LaAlSn2 (P-3m1) by r²SCAN -> mean density of states in a window of roughly ±0.2 eV centred on E$_{F}$ 0.500 states/eV per atom
VPt2Al (Fm-3m) by LDA -> mean density of states in a window of roughly ±0.2 eV centred on E$_{F}$ 1.224 states/eV per atom, mean Fermi velocity ⟨v$_{F}$⟩ 2.577 10⁵ m/s, spin polarization P close to the Fermi level 48.13 %, largest atomic spin magnetic moment 1.307 μB
As$_{2}$Ga$_{3}$N (P3m1) by r²SCAN -> mean density of states in a window of roughly ±0.2 eV centred on E$_{F}$ 0.082 states/eV per atom
SiSn$_{2}$Ti$_{3}$Zr$_{3}$ (P$\bar{6}$2m) by LDA -> mean density of states in a window of roughly ±0.2 eV centred on E$_{F}$ 0.532 states/eV per atom
Ba$_{2}$Bi$_{3}$PZn$_{4}$ (C222) by optB88-vdW (remark: doubtful) -> mean density of states in a window of roughly ±0.2 eV centred on E$_{F}$ 0.247 states/eV per atom
CdIn$_{2}$MgPt$_{2}$ (P$\bar{4}$m2) by WC -> mean density of states in a window of roughly ±0.2 eV centred on E$_{F}$ 0.415 states/eV per atom
Ge4AsP3 (I4mm) by r²SCAN -> mean density of states in a window of roughly ±0.2 eV centred on E$_{F}$ 0.200 states/eV per atom
In$_{4}$Sb$_{3}$Se (Pmm2) by r2SCAN+SOC -> mean density of states in a window of roughly ±0.2 eV centred on E$_{F}$ 0.418 states/eV per atom